Simulation summary

α-cristobalite SiO2(101) slab with 4.9 single Si–OH groups per square nanometer of surface, reaction O-Si(OEt)3* + N2H4 → O-Si(OEt)2(NHNH2)* + EtOH (co-reactant's ligand exchange; following O-H* + Si(OEt)4 → O-Si(OEt)3* + EtOH; the grafted Si is bonded to one O of the surface), A_cell = 1.63 nm² by RPBE//r2SCAN+rVV10 (remark: not checked against measurements) → binding energy of the reactant to the surface (negative if bound) -0.27 eV, reaction energy after byproduct desorption, relative to the separated reactants 0.22 eV, reaction energy from separated reactants to separated products at the most favorable site found 0.31 eV, ΔE_rxn from separated reactants to products still adsorbed on the surface 0.35 eV, energy change on desorption of the product molecule (adsorbed → gas) -0.13 eV
gaseous BF2Br, name: bromodifluoroborane by binary-encounter-Bethe (BEB) theory on G0W0 levels//ωB97X-D3(BJ) (remark: not checked against measurements) → electron ionization (EI) cross-section peak energy 86 eV
rhombohedral perovskite LaAlO3, oxygen vacancy (V(O)), total magnetic moment 1 μB for q = +1 and 0 μB for q = 0 by DD-r2SCAN (remark: such barriers missed their lab check, and real ones can be far lower) → classical electron capture barrier at charge +1 from the configuration coordinate diagram 0.15 eV, Marcus barrier height for electron trapping at the defect with charge +1 0.12 eV
hexagonal La2O3(0001) hydroxylated to 10.0 OH groups/nm², C atom (in C7H11HfN; bonded to H, 2 C and Hf; one of 5 alike) of the adsorbed product of the step O-H* + O-Hf(C5H5)(NMe2)2* → (O)2Hf(C5H5)(NMe2)* + HNMe2 (earlier: HfCp(NMe2)3 binds at O-H and loses NMe2 as HNMe2), surface coverage 0.83 nm⁻² by r2SCAN ΔSCF on r2SCAN+rVV10 geometries (remark: not checked against measurements; one of several forms of this termination; the surface is metastable, as it has a lower form; the product may have lower forms; a little less sure, as it converged slowly) → C 1s core-level shift with respect to C bound to H, 2 C and Hf in gas-phase CpHf(NMe2)3 -1.15 eV, final-state effect on the C 1s binding-energy shift with respect to C bonded to H, 2 C and Hf in gaseous cyclopentadienyltris(dimethylamido)hafnium -0.75 eV
gaseous Rh(cod), name: (1,5-cyclooctadiene)rhodium by G0W0@ωB97X-D3(BJ)//ωB97X-D3(BJ) (remark: not checked against measurements) → ionisation energy of occupied level 7, counted from the highest, degenerate levels grouped 8.1 eV, ionisation energy of occupied level 8, counted from the highest, degenerate levels grouped 9.6 eV, ionisation energy of occupied level 9, counted from the highest, degenerate levels grouped 10.0 eV, ionisation energy of occupied level 10, counted from the highest, degenerate levels grouped 11.3 eV, ionisation energy of occupied level 11, counted from the highest, degenerate levels grouped 12.0 eV, ionisation energy of occupied level 12, counted from the highest, degenerate levels grouped 12.3 eV
Nb solute at the Σ3 (111)[1-10] STGB in fcc Cu, solute concentration at the boundary of 1 atom/0.66 nm² by r²SCAN (remark: only its sign was checked against measurements) → Rice-Wang change in work of separation per solute atom, solute at its most stable site on either fracture surface (negative if embrittling) -0.04 eV, Δ(2γ_int), solute at its most stable site on either fracture surface -0.01 J m⁻²
the first intermediate in the aqueous cleavage of the Ge-Ge bond of GeH2(OH)-GeH3 (a cluster model of germanium) by OH⁻ with N(CH3)4⁺, 3 further explicit waters, etchant at 1 mol/L, its parts already together, associative path; at this point: adduct by ωB97M-V/SMD//B3LYP-D4 → Ge-Ge WBO (bond to leaving group) 0.95, IAO charge on the central Ge atom 0.69 e, charge of the departing Ge atom in the intrinsic atomic orbital basis 0.21 e
amorphous Ga-Zn-O with Ga:Zn = 5:1, O atom (of a hydroxyl; neighbours Ga at 1.89 Å (which has 4 O), Ga at 1.92 Å (4 O); H at 0.972 Å; 0.97 Å from the defect) at interstitial H (charge +1; as a hydroxyl; nearest metals Ga at 2.4 Å, Ga at 2.5 Å, Ga at 2.9 Å, Ga at 3.1 Å and Zn at 3.3 Å), spectral broadening 1 eV, measured ZnO peak used as the energy calibration standard by r2SCAN with a full core hole (remark: not checked against measurements; a learned potential made the glass) → O K-edge absorption cross section at the 1st of 3 peaks 1.32 Mb, oxygen K-edge photoabsorption cross section at peak 2 of 3 1.75 Mb, maximum cross-section of the 3rd of 3 peaks in the O K-edge absorption spectrum 0.53 Mb
GaAs (F-43m), Ni_Ga at the As-core Lomer edge dislocation, Burgers vector 1/2⟨110⟩, line along ⟨110⟩, glide plane (001), core structure: 5/7 ring, one defect per 16.0 Å of line by HSE06 on r2SCAN geometries (remark: not checked against measurements; the crystal between the cell's cores is strongly sheared) → ground-state charge of the core-segregated defect, Fermi level 47% of the gap above the valence band edge -1 e, thermodynamically stable defect charge state in bulk, E_F at 47% of the band gap above the VBM -1 e, (0/-1) transition level above the bulk valence band maximum for the defect in bulk material 0.11 eV, (-1/-2) transition level above the bulk valence band maximum for the defect in bulk material 1.26 eV
exchange reaction PtCl2(CO)2(g) + Al(C2H5)3(g) → Pt(C2H5)Cl(CO)2(g) + Al(C2H5)2Cl(g) by ωB97X-D3(BJ) → Pt–C internuclear separation for the new bond in the first-listed product 2.08 angstrom, Mayer's bond order for the new platinum-carbon bond in the first-listed product 0.84, Pt Hirshfeld charge (first product) 0.30 e, length of the new aluminum–chlorine bond in the second reaction product 2.11 angstrom, Al-Cl Mayer BO (bond formed, product 2) 1.14, partial atomic charge of aluminum in the second product (Hirshfeld method) 0.56 e
amorphous Ga-Zn oxide (Ga:Zn = 1:5), O atom (bonded to 1 Ga and 2 Zn; 2.81 Å from the defect) at an O vacancy holding one H (charge +1; as H on metal; the missing O was bonded to 4 Zn; nearest metals Zn at 1.8 Å, Zn at 1.9 Å, Zn at 2.6 Å, Zn at 2.7 Å and Zn at 3.1 Å) by HSE06 on r2SCAN geometries (remark: such values missed their lab check; a learned potential made the glass) → oxygen-17 quadrupolar coupling C_Q 3.74 MHz
CH4 on InP(100) (2×2) with P dimers each bearing a single H, intact molecule, surface coverage 0.72 nm^-2 by r2SCAN+rVV10 → shortest nonbonded distance from C of the adsorbed species to In of the substrate surface 3.73 angstrom, largest C-H bond length change, adsorbed minus free molecule 0.004 angstrom
free-standing ZrO2 slab (parent phase: polar orthorhombic Pca21, orientation: (001), cation layers: 6), polar axis along c, 1×2 supercell (53 Å²) with 2 OH⁻ adsorbed on the positive surface and 2 H⁺ on the negative surface, 1 Zn substituting for Zr and 1 oxygen vacancy, dopants in the outermost cation layer of the positive polar surface by r2SCAN on r2SCAN+rVV10 geometries (remark: not checked against measurements; the doped film is only metastable; sensitive to the arrangement of H) → change in vacuum-level offset upon doping (positive-polarization face minus negative-polarization face) 0.69 eV
Rh_i in amorphous ZrO2, charge: 0, configurational average over supercells by DD-PBE0 on r2SCAN geometries (remark: not checked against measurements; a learned potential made the glass) → barrier to diffuse 10 Å from its lowest-energy site 2.18 eV
a single Zr adatom on Ir(100) by transition-state theory on RPBE with r2SCAN+rVV10's prefactor (remark: the same calculation in r2SCAN+rVV10 missed its lab check on barriers) → single-path hopping rate in the most favourable direction at 25 °C 3.2e-05 s⁻¹, single-path hopping rate in the most favourable direction at 100 °C 0.080 s⁻¹, single-path hopping rate in the most favourable direction at 250 °C 590 s⁻¹, single-path hopping rate in the most favourable direction at 400 °C 83000 s⁻¹
monoclinic Ga2O3, carbon-calcium pair (C(O)–Ca(Ga)), charge 0, spin 1/2, on the O site with 3 Ga at a mean 1.91 Å and the Ga site with 6 O at a mean 2.00 Å, about C1 symmetry, nucleus: O with 1 C at 1.42 Å and 2 Ga at 1.91 to 2.18 Å, 1.42 Å from the atom with the most spin by HSE06 → integrated p spin density inside the atomic PAW sphere 0.099 electrons
the reaction Si3H8* → SiH3SiH2* + SiH3* on Co/Si-terminated CoSi(100) precovered with 0.6 iPr-dad per nm², 1.56 nm² cell, iPr-dad: 1,4-diisopropyl-1,4-diazabutadiene by optB88-vdW//rev-vdW-DF2 (remark: the same calculation in rev-vdW-DF2 missed its lab check on clean surfaces' barriers) → activation energy of the reverse reaction from the separately adsorbed products 0.86 eV, TS energy vs. gas-phase reactant -2.87 eV
layered hexagonal (held flat) Al0.75Sc0.25N with C on 4.17% of the anion sites and O on 4.17% of the anion sites, cell and ions relaxed to zero stress, single Al36Sc12C2N44O2 SQS cell by r2SCAN+rVV10 (remark: the same calculation in HSE06 missed its lab check) → theoretical VBM–CBM gap (counting any defect levels) 1.91 eV
HfSSe-on-HfS2 bilayer with the HfSSe layer ordered Se-Hf-S upward, in the intermediate stacking midway between AbC AcB and AbC BaC, atomic planes listed from the bottom, A/B/C for anions, layers strained to share one in-plane unit cell by rev-vdW-DF2 (remark: not checked against measurements; sensitive to the choice of valence shells) → total energy minus that of the AbC AcB-stacked structure 13.74 meV per unit cell, spacing of the atomic planes bounding the van der Waals gap 3.159 angstrom
HfZrO4 (Pc), aluminum-silicon pair (Al(Zr)–Si(Hf)), polar orthorhombic phase, Hf and Zr in alternate (001) planes, charge 0, spin 1/2, about C1 symmetry, nucleus: Hf with 7 O at 2.00 to 2.74 Å, 2.74 Å from the atom with the most spin by DD-PBE0 on HSE06 geometries (remark: a lower, rearranged state exists; the isotropic part lacks core polarization) → A_iso(¹⁷⁷Hf) -4.88 MHz, dipolar ¹⁷⁷Hf hyperfine coupling constant T (A∥ = a_iso + 2T) 0.17 MHz
CoSi2 (Fm-3m), interstitial O, another low site, O next to 2 Si, host Co displaced off the lattice sites, 1.08 Å from the nearest ideal Co site by PBEsol on rescaled r2SCAN geometries (remark: not checked against measurements) → relative energy above the r2SCAN lowest-energy site, where O has 2 Si nearest neighbors and host Co atoms are relaxed off their lattice sites, no ZPE 0.04 eV
Pca2₁ HfO2 with 6.25% Ho on cation sites, compensated by vacancies on 1.56% of O sites, zero pressure, single Hf30Ho2O63 SQS realization, uniform (no nucleation or domain walls) switching through the tetragonal phase by PBEsol (remark: not checked against measurements; the tetragonal structure is distorted) → ferroelectric switching barrier 62.5 meV per formula unit, total energy change on polarization reversal with the dopant configuration frozen 15.6 meV per formula unit, spontaneous polarisation along c, taken as half the switched charge 49.7 μC cm⁻²
In-Ga-Zn oxide (amorphous, 5:1:6 metal atomic ratio), Ga atom (neighbours O at 1.81, 1.89 and 1.89 Å; H at 1.62 Å; nearest metal In at 3.04 Å; 1.62 Å from the defect) at an O vacancy holding one H (charge 0; as H on metal; the missing O was bonded to 1 In, 1 Ga and 1 Zn; nearest metals Ga at 2.0 Å, In at 2.1 Å, Zn at 2.5 Å, Zn at 3.3 Å and Zn at 3.7 Å) by LAK on r2SCAN geometries (remark: a learned potential made the glass; it may ionize in a larger cell; this form is never the stable one in HSE06) → site-projected s spin magnetisation (PAW sphere) 0.009 electrons, p component of the local spin magnetization in the PAW sphere 0.016 electrons, d contribution to the atomic spin moment inside the PAW sphere 0.003 electrons
the gas-phase protolysis SnHCl + H2 → SnH2 + HCl by transition-state theory with Eckart tunneling on r2SCAN-D4//ωB97X-D3(BJ) (remark: the same calculation in ωB97M-V missed its lab check on rates) → log10 rate constant (cm3 molecule-1 s-1, 100 °C, high-P limit) -27.3, log10 rate constant (cm3 molecule-1 s-1, 200 °C, high-P limit) -23.4, log10 rate constant (cm3 molecule-1 s-1, 300 °C, high-P limit) -20.9, log10 rate constant (cm3 molecule-1 s-1, 400 °C, high-P limit) -19.3
In-Ga-Zn oxide (amorphous, 2:1:2 metal atomic ratio), O atom (bonded to 3 In and 1 Zn; 3.87 Å from the defect) at two interstitial H from a split H2 (charge 0; as one H on metal and a hydroxyl; the metals nearest to either H are Zn at 1.6 Å, In at 2.7 Å, In at 2.8 Å, Zn at 2.8 Å and In at 3.1 Å) by HSE06 on r2SCAN geometries (remark: such values missed their lab check; a learned potential made the glass) → oxygen-17 quadrupolar coupling C_Q 2.24 MHz
Al3O3N (amorphous), one Kr atom, static structure, most stable location in one simulation box, center-to-nearest-atom distance in undisturbed glass: 2.11 Å, shortest contact: Kr···O 2.55 Å by r2SCAN+rVV10 (remark: a learned potential made the glass) → highest harmonic normal-mode frequency of the gas species with the glass network fixed 230 cm⁻¹, 2nd highest harmonic vibrational wavenumber of the guest in the rigid glass 120 cm⁻¹, guest harm. vib. freq. (3rd highest, glass fixed) 80 cm⁻¹
amorphous In-Zn-O with In:Zn = 2:1, O atom (bonded to 2 In and 2 Zn; 3.67 Å from the defect) at an O vacancy holding one H (charge +1; as H on metal; the missing O was bonded to 3 In and 1 Zn; nearest metals In at 2.3 Å, In at 2.4 Å, In at 2.4 Å, Zn at 2.7 Å and In at 2.9 Å) by r²SCAN (remark: such values missed their lab check; a learned potential made the glass; the structure isn't a minimum in HSE06; includes a lasting rearrangement of the glass) → oxygen-17 quadrupolar coupling C_Q 2.50 MHz, quadrupolar asymmetry parameter η_Q 0.50
TiN(001)/a-Ta2O5/TiN(001) MIM structure with 5.2 added oxygen atoms per nm², interstitial O (1.8 Å into the amorphous Ta2O5 from the electrode's outer plane; nearest its centre are O at 0.0 Å, Ti at 1.8 Å and Ti at 1.8 Å) in a stack by PBEsol on r2SCAN geometries (remark: atoms' shifts narrowly missed their lab check; one small model of the interface; includes a wider rearrangement of the stack; atoms move off their sites) → defect-induced Ti 2p BE shift in the initial-state approximation (one atom, 3.5 Å from the defect center) -0.25 eV, defect-induced Ti 2p BE shift in the initial-state approximation (one atom, 3.6 Å from the defect center) 0.03 eV
bare amorphous Al2O3, ligand transfer O* + COF2 → O-COF* + F*, which hands F to a top Al atom (originally bonded to 3 O), 1.11 nm² cell by ωB97M-V//r2SCAN+rVV10 (remark: not checked against measurements; one patch of a glass that a learned potential made) → adsorption energy E_ads prior to reaction, with negative values for exothermic adsorption -1.42 eV, ΔE from the separated reactants to the product -2.24 eV
monoclinic HfO2, titanium-nitrogen pair (Ti(Hf)–N(i)), charge 0, spin 1/2, about C1 symmetry, nucleus: O with 1 Ti at 2.04 Å and 2 Hf at 2.04 Å, 2.61 Å from the atom with the most spin by PBEsol on HSE06 geometries (remark: this charge is never the stable one) → ¹⁷O A_iso -6.30 MHz, axial component of the ¹⁷O hyperfine tensor, (A∥ − A_iso)/2 -4.67 MHz, atomic spin population (Voronoi partitioning) 0.029 electrons
TiN (Fm-3m), scandium-for-titanium substitution (Sc(Ti)) by r²SCAN → q_Bader(Sc) 1.77 e, μ(Sc) 0 μB, closest Sc-N contact 2.16 angstrom
amorphous In-Ga-Zn oxide (In:Ga:Zn = 4:1:1), In atom (bonded to 5 O; 2.77 Å from the defect) at an O vacancy (charge +2; the missing O was bonded to 2 In and 1 Ga; nearest metals In at 2.3 Å, Ga at 2.6 Å, In at 2.8 Å, Zn at 3.0 Å and In at 3.8 Å) by r²SCAN (remark: such values missed their lab check, which had only other elements; a learned potential made the glass) → ¹¹⁵In quadrupolar coupling constant C_Q 457 MHz, quadrupolar asymmetry parameter η_Q 0.24